Formula & Space group & Case & Functional & Remark & Isotropic ³¹P hyperfine coupling constant [MHz] & ³¹P dipolar HFC A_dip (A∥ = A_iso + 2A_dip) [MHz] \\
\hline
zinc-blende GaP & F-43m & P on Ga's site, charge -1, spin 1/2, about C3v symmetry, nucleus: P with 3 P at 2.29 to 2.30 Å, part of the defect and with the most spin & DD-PBE0 on HSE06 geometries & the isotropic part lacks core polarization & 1785 & 95.6 \\
ZB indium(III) phosphide & - & P-vacancy pair (P_In–V_In), charge 0, spin 1/2, about Cs symmetry, nucleus: P with 4 In at 2.56 to 2.57 Å, 4.06 Å from the atom with the most spin & r²SCAN on HSE06 geometries & a lower, rearranged state exists; the isotropic part lacks core polarization & 35.2 & 14.9 \\
4H-carborundum & - & Be-P pair (Be_Si–P_C), 4H polytype, charge 0, spin 1/2, on the hexagonal site of Si and the quasi-cubic site of C, about C1 symmetry, nucleus: P with 1 Be at 2.12 Å and 3 Si at 2.16 to 2.17 Å, part of the defect and with the most spin & DD-PBE0 on HSE06 geometries & the isotropic part lacks core polarization & 388 & 103 \\
β-trisilicon tetranitride & P6₃/m & P-Ti pair (P_Si–Ti_Si), charge -2, spin 1/2, about C1 symmetry, nucleus: P with 3 N at 1.66 to 1.77 Å, part of the defect, 3.25 Å from the atom with the most spin & PBEsol on HSE06 geometries & the isotropic part lacks core polarization; in a test radical the isotropic part was over 25% off the all-electron value & 84.8 & 10.3 \\